Crystal  Space group  System  Functional  Remark  Result
amorphous indium gallium zinc oxide with an atomic ratio of In:Ga:Zn = 1:2:1  -  Zn atom (neighbours O at 1.98, 1.99, 2.16, 2.22 and 2.34 Å; nearest metal Ga at 3.22 Å; 2.44 Å from the defect) at interstitial H (charge +1; as a hydroxyl; nearest metals Ga at 2.4 Å, Ga at 2.4 Å, Zn at 2.4 Å, Ga at 2.7 Å and Zn at 2.9 Å)  HSE06 on r²SCAN geometries  such values missed their lab check; a learned potential made the glass  ⁶⁷Zn quadrupolar coupling constant C_Q 20.1 MHz; electric-field-gradient (EFG) asymmetry η 0.33
a-Al2O3 with a surface OH coverage of 7.2 per nm²  -  reaction Mo(CO)6 → Mo(CO)5* + CO at a full inhibitor layer of 2,2,6,6-tetramethyl-3,5-heptanedione (enol) (bound by Hthd + OH* → C11H19O2* + H2O; 1.8 per nm²), 1.11 nm² supercell  HSE06-D3(BJ)//r²SCAN+rVV10  not checked against measurements; a structure isn't fully relaxed; from a constrained structure, not a true saddle; one patch of a glass that a learned potential made; the slab has a lower form  TS energy relative to separated reactants 4.63 eV; activation barrier from the adsorbed state 5.06 eV
H adlayer on the mixed Al/Sc-terminated Al3Sc(111) surface  -  surface cell area 1.16 nm²  rev-vdW-DF2  not checked against measurements  E_f per adsorbate at 0.9 nm⁻² (average, referenced to H2(g)) -0.43 eV; E_f per adsorbate at 3.4 nm⁻² (average, referenced to H2(g)) -0.40 eV; E_f per adsorbate at 6.9 nm⁻² (average, referenced to H2(g)) -0.34 eV; E_f per adsorbate at 10.3 nm⁻² (average, referenced to H2(g)) -0.27 eV; E_f per adsorbate at 13.8 nm⁻² (average, referenced to H2(g)) -0.22 eV; E_f per adsorbate at 17.2 nm⁻² (average, referenced to H2(g)) -0.11 eV
amorphous SiO2 with a methylated surface, used as a model of SiOCH, having 2.8 Si-CH3 and 1.4 OH per square nanometer  -  reaction O-[C4H12NSi]* + Ru(EtCp)(NC4H4) → O-Ru(NC4H4)* + [C4H12NSi]EtCp (Ru(EtCp)(NC4H4) = (ethylcyclopentadienyl)(pyrrolyl)ruthenium) at a full inhibitor layer of bis(dimethylamino)dimethylsilane (bound by SiMe2(NMe2)2 + H* → SiC4H12N* + C2H7N; 0.7 per nm²), at a gas pressure of 10 Pa, in a 1.45 nm² simulation cell  transition-state theory on rev-vdW-DF2//r²SCAN+rVV10  not checked against measurements; a higher saddle may lie on the way; no saddle was found; one patch of a glass that a learned potential made; the products lie above the transition state; the slab may have a lower form; with estimated vibrations  log10 of the net rate per site in s⁻¹ at 150 °C, ignoring competing reactions -38.6; log10 of the net rate per site in s⁻¹ at 250 °C, ignoring competing reactions -30.3; log10 of the net rate per site in s⁻¹ at 350 °C, ignoring competing reactions -24.7
the gas-phase dissociative ionization e⁻ + ZrEt4 → ZrEt3⁺ (rearranged) + C2H5 + 2 e⁻  -  -  r²SCAN-D4//ωB97X-D3(BJ)  not checked against measurements  thermochemical onset at 0 K 7.60 eV
reaction SiN* → N* + Si* on Si-terminated MnP-type RhSi(011) (axes b < a < c)  -  -  harmonic transition-state theory on rev-vdW-DF2  this method missed its lab check on barriers  log10 of the forward rate coefficient in s⁻¹ at 200 °C -0.2; log10 of the forward rate coefficient in s⁻¹ at 300 °C 2.1; log10 of the forward rate coefficient in s⁻¹ at 400 °C 3.7; log10(k_rev/s⁻¹) at 300 °C, per site at unit coverages 9.0
third transition state in the aqueous cleavage of the Si-O bond of SiF3-OSi(OH)3 (a cluster model of SiO2) by acid hydrolysis with H3O⁺  -  3 further explicit waters, etchant at 1 mol/L, associative path; at this point: H transfer  ωB97M-V/SMD//B3LYP-D4  -  Wiberg bond order between the central Si and the leaving O 0.43; intrinsic atomic orbital (IAO) charge on the Si center 2.04 e; net atomic charge of the leaving O from IAO population analysis -0.90 e
palladium silicide  P-62m, No. 189  F_i center, ground-state configuration, F adjacent to 1 Si, F2 gas as the F reservoir  r²SCAN+rVV10 on rescaled r²SCAN geometries  not checked against measurements  E_sol (no ZPE) -1.28 eV; ZPE-corrected solution energy (ZPE from r2SCAN) -1.26 eV
Rh(100) slab with a single Zn-for-Rh substitution at 1.8 Å depth  -  -  RPBE on rescaled rev-vdW-DF2 geometries  the same calculation in rev-vdW-DF2 missed its lab check on pure metals  substitution energy E_sub (Zn on the Rh site, elemental solid reference states) -0.48 eV; solute segregation energy (zero at the corresponding site 3.7 Å deep, negative where this site is more stable) -0.10 eV
Ti2CdC  P63/mmc  r2SCAN structure  r²SCAN + Boltzmann transport with a constant mean free path  this method missed its lab check; so anisotropic that a polycrystal's value can lie far from the mean  apparent carrier concentration from the magnitude of the mean Hall coefficient at 295 K 1.44 ×10²² cm⁻³; Hall mobility per nm of mean free path at 295 K 3.05 cm2/V·s
an O vacancy in amorphous In-Zn oxide (In:Zn = 1:2)  -  156-atom sample no. 5  r²SCAN + transition-state theory  a learned potential made the glass; not checked against measurements  activation energy for defect diffusion (charge +2, 100–400 °C) 0.98 eV; log10 of the diffusion pre-exponential factor D0 in cm²/s, charge state +2, 100 to 400 °C -2.0
surface reaction SiH3* → SiH2* + H* on the Ni-terminated δ-Ni2Si(100) surface (axes b < a < c)  -  -  optB88-vdW//rev-vdW-DF2  not checked against measurements  reaction energy relative to isolated adsorbed species, without coadsorbate interactions 0.39 eV